First-principles data

r2SCAN on HSE06 geometries predicts that the Si(Al)–O(i) complex in α-aluminum(III) oxide (charge 0, spin 1/2, about C1 symmetry, nucleus: O with 3 Al at 1.85 to 2.16 Å and 2 O at 1.89 to 2.08 Å, part of the defect and with the most spin) (remark: this charge is never the stable one) has a ¹⁷O quadrupolar coupling constant C_Q of -6.98 MHz and an atomic spin population (Voronoi partitioning) of 0.476 electrons.
HSE06 predicts that the Sc(Mg)–Sc(Mg) complex in cubic magnesium monoxide (Fm-3m) (charge 0, spin 1, about D2h symmetry, nucleus: O with 5 Mg at 2.07 to 2.12 Å and 1 Sc at 2.25 Å, 2.25 Å from the atom with the most spin, mean of 4 alike) (remark: the sign means little, as η is near 1) has a ¹⁷O quadrupolar coupling constant C_Q of 0.26 MHz and an electric field gradient asymmetry parameter of 0.99.
r2SCAN on HSE06 geometries predicts that Ir(Ga) in monoclinic gallium sesquioxide (charge +1, spin 1/2, on the Ga site with 6 O at a mean 2.00 Å, about Cs symmetry, nucleus: O with 3 Ga at 1.91 to 2.14 Å and 1 Ir at 1.99 Å, 1.99 Å from the atom with the most spin) has a ¹⁷O quadrupolar coupling constant C_Q of 3.41 MHz and an atomic spin population (Voronoi partitioning) of 0.033 electrons.
r2SCAN on HSE06 geometries predicts that Si on Hf's site next to Ti on Hf's site in HfO2 (Pca21) (charge -3, spin 3/2, about C1 symmetry, nucleus: O with 1 Si at 1.70 Å and 2 Hf at 2.09 to 2.23 Å, 3.18 Å from the atom with the most spin) (remark: a state with opposed spins is lower; the ground state is unsure; the electron may be partly the host's own; the sign means little, as η is near 1) has a ¹⁷O quadrupolar coupling constant C_Q of 3.44 MHz.
r2SCAN on HSE06 geometries gives the Al(La)–Sr(La) complex in hexagonal lanthanum sesquioxide (charge 0, spin 1/2, about C1 symmetry, nucleus: O with 5 La at 2.63 to 2.79 Å and 3 O at 2.74 to 2.98 Å, with the most spin) (remark: a lower, rearranged state exists) a ¹⁷O quadrupolar coupling constant C_Q of -13.1 MHz and an atomic spin population (Voronoi partitioning) of 0.745 electrons.
r2SCAN on HSE06 geometries gives S(O) in monoclinic zirconium(IV) oxide (P21/c) (charge +3, spin 1/2, on the O site with 3 Zr at a mean 2.09 Å, about C1 symmetry, nucleus: O with 4 Zr at 2.07 to 2.30 Å, 2.61 Å from the atom with the most spin) (remark: this charge is never the stable one) a ¹⁷O quadrupolar coupling constant C_Q of -1.28 MHz and an atomic spin population (Voronoi partitioning) of 0.017 electrons.
r2SCAN on HSE06 geometries gives the W(Hf)–Y(Hf) complex in ordered Hf0.5Zr0.5O2 (Pc) (polar orthorhombic phase, Hf and Zr in alternate (001) planes, charge 0, spin 1/2, about C1 symmetry, nucleus: O with 1 W at 1.89 Å, 1 Zr at 2.21 Å and 1 Y at 2.35 Å, 1.89 Å from the atom with the most spin) a ¹⁷O quadrupolar coupling constant C_Q of 3.66 MHz and an atomic spin population (Voronoi partitioning) of 0.069 electrons.
r2SCAN on HSE06 geometries predicts that the P(Si)–V(O) complex in tetragonal zirconium(IV) silicate (I41/amd) (charge 0, spin 1/2, about Cs symmetry, nucleus: O with 1 P at 1.63 Å and 2 Zr at 2.16 to 2.25 Å, 4.31 Å from the atom with the most spin, mean of 2 alike) has a ¹⁷O quadrupolar coupling constant C_Q of -4.63 MHz and an atomic spin population (Voronoi partitioning) of 0.023 electrons.
r2SCAN on HSE06 geometries predicts that N on O's site next to Zr on Si's site in α-quartz SiO2 (P3221) (charge +2, spin 1/2, about C1 symmetry, nucleus: O with 1 N at 1.32 Å, 1 Si at 1.74 Å and 1 Zr at 2.89 Å, 1.32 Å from the atom with the most spin) has a ¹⁷O quadrupolar coupling constant C_Q of -12.8 MHz and an atomic spin population (Voronoi partitioning) of 0.280 electrons.
r2SCAN on HSE06 geometries predicts that Mo on Ge's site in rutile GeO2 (P42/mnm) (charge +1, spin 1/2, about D2h symmetry, nucleus: O with 3 Ge at 1.87 to 1.91 Å, 4.42 Å from the atom with the most spin, mean of 8 alike) has a ¹⁷O quadrupolar coupling constant C_Q of 7.83 MHz and an atomic spin population (Voronoi partitioning) of 0.002 electrons.
r2SCAN on HSE06 geometries predicts that Ni(Ti) in rutile (titanium(IV) oxide) (charge +2, spin 1, about Cs symmetry, nucleus: O with 1 Ni at 1.86 Å and 2 Ti at 2.20 to 2.22 Å, with the most spin, mean of 2 alike) (remark: a lower, rearranged state exists; the ground state is unsure) has a ¹⁷O quadrupolar coupling constant C_Q of -9.83 MHz and an atomic spin population (Voronoi partitioning) of 0.803 electrons.
HSE06 gives F on O's site next to Ti on Hf's site in HfSiO4 (I41/amd) (charge 0, spin 1/2, about Cs symmetry, nucleus: O with 1 Si at 1.63 Å, 1 Ti at 2.11 Å and 1 Hf at 2.25 Å, 2.11 Å from the atom with the most spin, mean of 2 alike) (remark: the sign means little, as η is near 1) a ¹⁷O quadrupolar coupling constant C_Q of -3.14 MHz and an electric field gradient asymmetry parameter of 0.91.
PBEsol on HSE06 geometries gives Re(Ti) in tetragonal strontium titanium trioxide (charge +1, spin 1, about C1 symmetry, nucleus: O with 1 Re at 1.91 Å, 1 Ti at 2.07 Å and 2 Sr at 2.71 to 2.72 Å, 1.91 Å from the atom with the most spin, mean of 2 alike) (remark: some of the distortion may be the host's own; the sign means little, as η is near 1) a ¹⁷O quadrupolar coupling constant C_Q of 1.70 MHz.
r2SCAN on HSE06 geometries predicts that the Al(Y)–H(i) complex in cubic yttrium sesquioxide (charge +2, spin 1/2, on the Y site with 6 O at a mean 2.28 Å, about C1 symmetry, nucleus: O with 3 Y at 2.25 to 2.35 Å, with the most spin) has a ¹⁷O quadrupolar coupling constant C_Q of -13.1 MHz and an atomic spin population (Voronoi partitioning) of 0.750 electrons.
r2SCAN on HSE06 geometries gives Pd(Zn) in wurtzite zinc monoxide (charge 0, spin 1, about Cs symmetry, nucleus: O with 4 Zn at 1.97 to 1.99 Å, 5.11 Å from the atom with the most spin, mean of 3 alike) a ¹⁷O quadrupolar coupling constant C_Q of 0.13 MHz and an atomic spin population (Voronoi partitioning) of 0.005 electrons.
r2SCAN on HSE06 geometries predicts that the Ga(Sn)–Sb(Sn) complex in rutile tin(IV) oxide (charge +1, spin 1/2, about Cs symmetry, nucleus: O with 1 Ga at 1.99 Å and 2 Sn at 2.07 Å, 2.8 Å from the atom with the most spin, mean of 2 alike) has a ¹⁷O quadrupolar coupling constant C_Q of 5.83 MHz and an atomic spin population (Voronoi partitioning) of 0.049 electrons.